DFT results

Y2TaNbO8 (#1), N atom occupying an O lattice site (N_O) (site 3 of 8), 1 of 24 replaced; r2SCAN; total spin magnetic moment of the cell 1 μ_B; highest spin magnetic moment among all atomic sites 0.650 μ_B
Ta2AgF12 (#2), isolated sheet, 1-layer; SOGGA (remark: doubtful: it includes the strain energy of another functional's geometry); E_f -2.73 eV atom⁻¹
Al3PAsSb (#1), Zn atom occupying an Al lattice site (Zn_Al) (site 6 of 6), 1 of 24 replaced; HSE06+SOC (remark: doubtful: the cells may be in different spin or electronic states, so their differences needn't come from the stated change); calculated largest spacing between adjacent energy levels near the Fermi level 0.527 eV
ZnC (P63/mmc); TASK; density of states within about 0.4 eV of the Fermi energy 0.125 states/eV per atom
Pd2Ni2GeTi (P4mm); LDA; calculated electronic band gap 0.00 eV
La2AgGa10 (#12); MS1 (remark: doubtful: it includes the strain energy of another functional's geometry); E_f -0.46 eV atom⁻¹
LiNbOsSn (#216); PET-MAD-S 1.6 (machine-learned potential); longitudinal sound speed in the polycrystalline material 4.753 km s⁻¹; polycrystalline transverse sound velocity 2.323 km s⁻¹; Debye characteristic temperature from elastic data 308.5 K
eldfellite (NaFeS2O8), neutral H at an interstitial site (H_i), 36-site supercell; GAM (remark: not the ground state); total spin magnetic moment of the cell 14 μ_B; highest spin magnetic moment among all atomic sites 3.971 μ_B
PbZnSe2 (#186), isolated sheet, 1-layer; evGW0@PBEsol; calculated lowest direct band-gap energy E_dir 1.852 eV
La2PtPd (#166); r2SCAN; calculated electronic band gap 0.00 eV
cadmium diarsenide (#98), W atom occupying a Cd lattice site (W_Cd), 1 of 8 replaced; r²SCAN+rVV10; ΔE_sub 3.73 eV
In3Al2N4As (#8), Ge atom occupying an Al lattice site (Ge_Al) (next to 1 N), 1 of 6 replaced; HSEsol; density of states within about 0.4 eV of the Fermi energy 0.056 states/eV per atom
Mn3Co2Pt2Ni5 (Pm); r²SCAN+rVV10; density of states within about 0.4 eV of the Fermi energy 0.613 states/eV per atom; spin polarization around the Fermi energy -39.25 %; highest spin magnetic moment among all atomic sites 3.780 μ_B
Pd6Sn2P (P31m), neutral Pd vacancy (10-fold site), 27-atom cell; r2SCAN; density of states within about 0.4 eV of the Fermi energy 0.283 states/eV per atom
La5CS4 (#87); PBEsol; frequency of the lowest Γ-point optical mode (negative values denote imaginary frequencies) 43.64 cm-1
Hf6Ir5Rh (#2), neutral Ir vacancy defect (Vac_Ir) (next to 7 Hf and 4 Ir), 24-site supercell; r²SCAN+rVV10; density of states within about 0.4 eV of the Fermi energy 0.460 states/eV per atom
Ti6CuTe2 (#189); r²SCAN+SOC; density of states within about 0.4 eV of the Fermi energy 0.758 states/eV per atom
Ca2Ni2Zn (#71), (100) face, 4.1 Å slab; r²SCAN+rVV10; E_vac − EF 3.19 eV
A15 Ta3Au, Ir atom occupying an Au lattice site (Ir_Au), 1 of 8 replaced; BLYP; density of states within about 0.4 eV of the Fermi energy 1.056 states/eV per atom
Mg3Zn5S7Se (#156), Al atom occupying a Zn lattice site (Al_Zn) (site 5 of 5), 1 of 15 replaced; PET-OMat-S (machine-learned potential); ΔE_sub 0.22 eV
Ba2ZrTiO6 (#225), In atom occupying a Ti lattice site (In_Ti), 1 of 4 replaced; HSE06; calculated electronic gap between occupied and empty levels 0.000 eV
MgCd2ZnO4 (#8), neutral Zn vacancy defect (Vac_Zn) (site 1 of 2), 32-site supercell; r²SCAN+D3(BJ); calculated largest spacing between adjacent energy levels near the Fermi level 0.468 eV; calculated electronic gap between occupied and empty levels 0.000 eV
FeNi5P (#123); PBEsol; density of states within about 0.4 eV of the Fermi energy 0.656 states/eV per atom; spin polarization around the Fermi energy -34.33 %; highest spin magnetic moment among all atomic sites 3.031 μ_B; magnetocrystalline anisotropy per atom (positive favours an easy axis over an easy plane) -0.006 meV per atom; MAE density (easy axis if positive) -0.083 MJ/m³; mL (most magnetic element) 0.056 μ_B
Sn3Se4 (#12), (110) face, 3.8 Å slab; HSE06; CBM depth below vacuum 4.47 eV
Cs2PbSbH (P21/m); PET-MAD-S 1.6 (machine-learned potential); frequency of the lowest Γ-point optical mode (negative values denote imaginary frequencies) 26.94 cm-1
Pb2SnSeTe2 (#156); PBEsol (remark: doubtful: the gap is so narrow that the bands may be inverted); mh* (harmonic average over directions) 0.073 m_0
AgPd23Cu8B4 (#99); mBEEF; density of states within about 0.4 eV of the Fermi energy 0.514 states/eV per atom
Ca4IrO6 (#167), Mn atom occupying an Ir lattice site (Mn_Ir), 1 of 4 replaced; PBEsol (remark: doubtful); calculated largest spacing between adjacent energy levels near the Fermi level 1.049 eV
Heusler HfNi2Al, (110) face, 8.5 Å slab; WC; E_vac − EF 3.76 eV
rhombohedral potassium metaniobate (#160), H atom occupying an O lattice site (H_O), 1 of 21 replaced; r²SCAN+D3(BJ)-ATM; ΔE_sub 4.17 eV
Ti2Pd5 (#15); r2SCAN; a 12.58 Å; unit-cell parameter b 4.690 Å; unit cell dimension c 7.207 Å; mass density 9.847 g/cc; average nearest-neighbour interatomic distance 2.622 Å; ∠(a, c) of the conventional cell 95.32 degrees
PdAg2 (#62), neutral Ag vacancy defect (Vac_Ag) (site 1 of 2), supercell of 36 atoms, under palladium-rich conditions; r²SCAN+D3(BJ) (remark: doubtful: it includes the strain energy of another functional's geometry); formation energy E_f 1.30 eV